DFT results

PBE predicts that SnBiSbTe$_{4}$ [C2/m] has a hole eff. mass (directional harmonic avg.) of 0.140 m0.
PBEsol predicts that a (0001)-oriented slab of nickel (~10 Å thick) has an electronic density of states near the Fermi level (within about 0.2 eV) of 2.005 states/eV per atom, a spin polarization around the Fermi energy of -83.36 % and a maximum site-projected spin moment of 0.684 μB.
PBEsol gives VWCN [R3m] an electronic density of states near the Fermi level (within about 0.4 eV) of 0.496 states/eV per atom.
HSE06@PBE gives a hafnium zirconate(010) slab [P2$_{1}$/m] (slab thickness = 5.4 Å) a theoretical E$_{gap}$ of 4.92 eV.